Computed values

Formula	Space group	Case	Method	Remark	Work function [eV]
Zr6CuAs2	P-62m	(10-10) surface, 12.8 Å film	HSE	-	3.6
intermetallic Ti2Ga	Cmcm, orthorhombic	(001) face, 6.8 Å thick	HSE	-	4.3
La5NiTe2	Pbam	(100) surface, 4.0 Å film	HSE	-	2.7
intermetallic Sc5IrIn4	P4/mmm, tetragonal	(110) face, 6.7 Å thick	r²SCAN	doubtful	3.9
Ba2AgO4	I4/mmm	(001) surface, 19.3 Å film	r2SCAN+rVV10	-	3.6
TiNb2C	P63/mmc	(10-10) surface, 8.0 Å film	GGA-PBEsol	-	3.5
Y3Ag3Si2Ge	P-62m, hexagonal	(10-10) face, 12.1 Å thick	MS-PBEl	-	2.7
intermetallic V7Pt	I4/mmm, tetragonal	(100) face, 4.2 Å thick	GGA-PBEsol	-	4.7
Ti4C2SbP	P-6m2, hexagonal	(11-20) face, 4.8 Å thick	r²SCAN	-	4.2
YIrPtSi2 (yttrium iridium platinum silicide)	P4/nmm, tetragonal	(100) face, 6.1 Å thick	HSE	-	4.3
V2Fe	P-3m1	(10-10) surface, 14.0 Å film	r²SCAN	-	4.0
Ca5Mg4Y	P4/mmm	(101) surface, 11.4 Å film	HSE12s	-	3.0
intermetallic Mg5Y	R32, rhombohedral	(10-10) face, 9.6 Å thick	GGA-PBEsol	-	3.3
Mg3Y2Cu	P63/mmc	(10-10) surface, 10.2 Å film	SG4	-	3.3
intermetallic IrCo2AgAl4	R-3m, rhombohedral	(11-20) face, 10.4 Å thick	HSE	-	4.9
intermetallic MgY2Au	P4/mmm, tetragonal	(110) face, 12.9 Å thick	r2SCAN+D3(BJ)-ATM	-	3.6